compound; space group; functional; result
F5 Mn1 Y1; C2/c; r2SCAN+U; "hole mass along the b-axis 42 m0; hole mass parallel to the c-axis 43 m0"
Ca6 Mn1 O8; Fm-3m; r2SCAN+U; "stiffness coefficient c11 229 GPa; stiffness coefficient c12 59.6 GPa; stiffness coefficient c44 71.6 GPa"
K2PbSnSb2; P3m1; r2SCAN+rVV10 shifted to the HSE06 gap; "computed absorption onset energy minus bandgap 0.65 eV; optical absorption edge at 10 μm⁻¹ (direct transitions only) 0.92 eV; α_dir(589 nm) 52 per μm; photovoltaic efficiency limit of a 0.5 μm film from direct optical transitions 0.3 %"
Ca2 O6 Os1 Tl3; C2/m; r²SCAN; energy offset ΔE to the next same-spin valence band 0.00 eV
K1 O5 Pa1 Ti1; C2/c; HSE; computed E_gap 5.21 eV
CaAl4Si2O11; Cc; r²SCAN; "hole effective mass at 10 degrees from the direction perpendicular to the ab plane 1.6 m0; hole effective mass at 10 degrees from the crystallographic a direction 2.1 m0; hole mass along the b-axis 2.2 m0"
F6 Nb1 Rb2; P-3m1; r²SCAN; "electric field gradient V_zz at Rb -2.50 ×10²¹ V/m²; η_Q(Rb) 0.00; absolute value of eQV_zz/h at the rubidium nucleus 8.08 MHz; highest NQR transition frequency for Rb 4.04 MHz; electric field gradient V_zz at Nb -9.23 ×10²¹ V/m²; η_Q(Nb) 0.00"
As2 Sb1 Sn3; Fmm2; r2SCAN+rVV10; "free-carrier plasma energy without interband screening 6.52 eV; lowest unscreened intraband plasma energy over electric-field directions 2.77 eV; first (lowest) plasmon energy 15.38 eV; opaque-surface solar absorptance α_sol 35 %; visible light transmittance of a 10 nm film 13 %; hyperbolic window width 0.44 eV"
Sn1 Te4 Tl2 U1; P2/m; r2SCAN+rVV10; energy offset ΔE to the next same-spin valence band 0.15 eV
Li2MgPaTe4; P2/m; HSE; computed E_gap 1.52 eV
Hf1 La3 Se6; Pnnm; HSE; computed E_gap 0.00 eV
ZrZnSi; P-6m2; r²SCAN; mean atomic volume 16.6 Å^3/atom
Au1 Ni1 Ti4; P4/mmm; r²SCAN; density of states at the Fermi energy including spin-orbit interaction 0.62 per eV per atom
Sb3 Sc1 Te6; R-3m; r2SCAN+rVV10; "⟨V_Bader⟩(Sc) 12.4 Å^3; ⟨V_Bader⟩(Sb) 25.3 Å^3; ⟨V_Bader⟩(Te) 39.3 Å^3"
Bi3 O7 W1; C2; HSE; computed E_gap 1.57 eV
Al1 Ba8 In2; Immm; r²SCAN; formation energy from the elements -0.24 eV per atom
Ag4 Mg2 Zn5; Fmmm; r²SCAN; "distance between nearest zinc atoms 2.50 Å; d_NN(Ag–Zn) 2.62 Å; d_NN(Mg–Ag) 2.91 Å"
La2 Sb1; I4/mmm; r2SCAN+rVV10; "electric field gradient V_zz at Sb 1.11 ×10²¹ V/m²; η_Q(Sb) 0.00; absolute value of eQV_zz/h at the antimony nucleus 14.6 MHz; highest NQR transition frequency for Sb 4.38 MHz"
Nb2 Ta2 Ti5; P-1; r²SCAN; "mean Bader effective charge Q_B of Ti 0.60 e; mean Bader effective charge Q_B of Ta -0.88 e; mean Bader effective charge Q_B of Nb -0.63 e"
Co1 Cr2 Pt8; C2/m; r²SCAN; mean atomic volume 14.7 Å^3/atom
Ba1 Ga1 In2 Mg1; I-4m2; r²SCAN; "mean Bader effective charge Q_B of Ba 1.22 e; mean Bader effective charge Q_B of Mg 1.37 e; mean Bader effective charge Q_B of In -1.05 e; mean Bader effective charge Q_B of Ga -0.49 e"
Cs2 O7 Pu2; C2/m; r²SCAN; magnetic moment at the Pu site 1.74 Bohr magnetons
Ga3 Ge1 Rh4 Y2; P-4m2; r²SCAN; "d_NN(Rh–Ga) 2.42 Å; d_NN(Rh–Ge) 2.45 Å; d_NN(Y–Rh) 3.15 Å"
B5 Eu1 F3 O7; Cmc21; r²SCAN; energy offset ΔE to the next same-spin valence band 0.00 eV